Computed values

formula	space group	system	method	remark	site energy ΔE in a cubic stacking environment, 0.4 Å from the centre of the planar defect towards the cation-terminated face [eV]	site energy at 3.1 Å from the fault center toward the anion face (cubic stacking) [eV]	relative energy of the site with local hexagonal stacking 4.0 Å from the fault midplane on the cation-face side [eV]
cadmium selenide CdSe	P63mc	Li substituting for Cd at the I2 intrinsic stacking fault on (0001), q = -1, with respect to the same defect in the bulk on the polar fault's low-energy side	PBEsol on rescaled r2SCAN geometries (VASP)	not checked against measurements; uncertain by about 0.01 eV from the potential step across the fault	0.022	0.044	0.005